Simulation summary

Cd-doped 3C-SiC (F-43m) with 3.12% of the C sites substituted (1.5×10²¹ cm⁻³), periodic array of neutral dopants, at the undoped r2SCAN lattice, no spin-orbit coupling by HSE06 on r²SCAN geometries (remark: not checked against measurements) → calculated mean energy of the lowest majority-spin Cd p level in the gap (above the valence band edge) 1.60 eV, calculated bottom of the lowest majority-spin Cd p level in the gap (above the valence band edge) 1.60 eV, calculated top of the lowest majority-spin Cd p level in the gap (above the valence band edge) 1.60 eV, filling of the lowest majority-spin Cd p level in the gap 100 %, share on Cd of the lowest majority-spin Cd p level in the gap 30 %